r2SCAN run on Cd4SiSe6 (Cc), tellurium at the selenium position (site 2 of 6), 1-in-24 replacement finished: a-axis length = 13.01 Å, cell length b = 7.443 Å, unit-cell parameter c = 13.04 Å, average distance from the dopant site to its nearest neighbor = 2.488 Å, per-atom volume change ΔV/V0 = 0.968 %